| crystal | symmetry | system | theory | smallest bond length r(C–C) in the defect center [Å] |
|---|---|---|---|---|
| 3C-SiC | F-43m | C on Si's site next to a vacancy of Si, 3C polytype, charge -1, Cs symmetry | PBEsol at r²SCAN's lattice | 1.562 |